Simulation summary

compound; symmetry; method; result
Ca₄In₃Ge; Pmm2; DFT-r2SCAN; "real part of the dielectric constant at a wavelength of 633 nm 1.3; imaginary part of the dielectric function at 633 nm 19"
LaRh₅As₂; Immm; DFT-r2SCAN; "real part of the dielectric constant at a wavelength of 633 nm -1.3; imaginary part of the dielectric function at 633 nm 24"
Nb₅Bi₄; I4/m; DFT-r2SCAN; density of states at the Fermi level with spin-orbit coupling 0.50 per eV per atom
KBiF6; P42/mcm; DFT-r2SCAN; "Pugh's ratio B/G 7.76; longitudinal sound velocity vL 2.39 km s⁻¹; S-wave velocity VS 0.79 km s⁻¹; mean sound velocity vm 0.90 km s⁻¹; T_Debye 103 K; minimal lattice thermal conductivity (k_min) 0.33 W/(m·K)"
La₂Ni₂O₅; C2/c; r2SCAN+U; elastic stiffness C46 2.2 GPa
Cs₃SI; Pnma; r2SCAN+rVV10; "calculated Eg (direct) 2.29 eV; calculated band gap in the presence of spin-orbit coupling 2.24 eV"
BiFeSe; Pbca; DFT-r2SCAN; bulk modulus K 59 GPa
HfPt₅P; P4/mmm; DFT-r2SCAN; "elastic shear modulus 64.3 GPa; elastic modulus 177 GPa; Poisson coefficient 0.37; theoretical density 17.8 g/cc; bulk modulus under hydrostatic loading 234 GPa; universal anisotropy factor AU 0.49"
TiMo8; I4/mmm; DFT-r2SCAN; "average Bader volume per Ti atom 10.1 Å^3; average Bader volume per Mo atom 16.3 Å^3"
Sb₁₆Se₂₁S₃; P1̄; r2SCAN+rVV10; "Pugh's ratio B/G 1.85; longitudinal sound velocity vL 2.82 km s⁻¹; S-wave velocity VS 1.58 km s⁻¹; mean sound velocity vm 1.76 km s⁻¹; T_Debye 173 K; minimal lattice thermal conductivity (k_min) 0.36 W/(m·K)"
Rb₂K₃NaBr₆; C2/m; r2SCAN+rVV10; "average Rb Bader charge 0.83 e; average K Bader charge 0.84 e; average Na Bader charge 0.89 e; average Br Bader charge -0.84 e"
TiMnCoGa; Pmmm; DFT-r2SCAN; E_f -0.30 eV atom⁻¹
V₄AlGeC₂; P6̄m2; DFT-r2SCAN; "elastic stiffness C11 339 GPa; elastic stiffness C12 94.4 GPa; elastic stiffness C13 135 GPa; elastic stiffness C33 329 GPa; elastic stiffness C44 162 GPa"
SrBi₂ZrO₆; R3; DFT-r2SCAN; "n(O 2p) per atom summed over filled states 5.0; occupied O 2p band centre relative to the VBM -2.24 eV"
CaPd₄Zn₈; I4/mmm; DFT-r2SCAN; bulk modulus K 109 GPa
Cu₂AuGa; I4̄m2; DFT-r2SCAN; "nearest-neighbour Cu–Au distance 2.68 Å; nearest-neighbour Cu–Ga distance 2.68 Å"